Calculated properties

Q: What does r2SCAN meta-GGA give for Cl on Se's site next to a vacancy of Se in 2H-WSe2 in P63/mmc (2H polytype, at the measured lattice, charge -1, Cs symmetry)?
A: The interatomic distance d_Cl–W from the defect Cl, averaged over 3 adjacent W atoms is 2.435 Å and the total spin magnetic moment is 0 μB.